[TiO(C₂H₄NO₂)(OH)₂(H₂O)]⁻(aq) (octahedral, singlet, ligand bound by 1 amine N and 1 carboxyl O; ligand, in any protonation state: glycinate) was studied in ωB97M-V/SMD//B3LYP-D4 with 12 explicit outer waters, where its combined IAO charge of all outer-sphere H2O molecules equals -0.30 e.

Within transition-state theory on rev-vdW-DF2//r²SCAN+rVV10, the reaction [C2H3O2]* + WCl5 → Cl* + [C2H3O2]WCl4 at a full inhibitor layer of acetic acid (bound by AcOH + NH2* → C2H3O2* + NH3; 4.3 per nm²) on amorphous Si3N4 with 4.3 NH2 and 4.3 NH per nm² (1.16 nm² cell, gas at 10 Pa) (remark: not checked against measurements; its edge-sharing tetrahedra may be unusually reactive; one patch of a glass that a learned potential made; the slab has a lower form; with estimated vibrations) is found to have an Arrhenius Ea of the reaction from the adsorbed state at 400 °C of 1.28 eV, a log10 of the first-order rate constant for reaction of the adsorbed species, in s⁻¹, at 400 °C of 3.6 and a lg of the reactive collision probability at the surface at 400 °C of -7.8.